{"compound": "zirconium oxide (Zr₃O)", "space_group": "P6₃22", "system": "chromium atom occupying a zirconium lattice site (CrZr), 1 in 18", "method": "PBEsol", "ΔE_sub [eV]": 2.02}